Within DFT (PBEsol), an isolated Rh adatom on Rh(111) with in-surface Au at a concentration of 1/4 ML (remark: functionals disagree on its spin; the added element's arrangement is assumed) is found to have a nearest Rh neighbor distance in the transition-state geometry of the most favorable hop of 2.32 Å, a hTS of the easiest hop (zero at the clean surface's outermost atom) of 1.76 Å, a net Bader charge at the saddle point of the lowest-energy hopping path of 0.08 e and an adatom local spin magnetic moment, magnitude, by Hirshfeld analysis at the saddle of the minimum-barrier hop of 0.53 μ_B.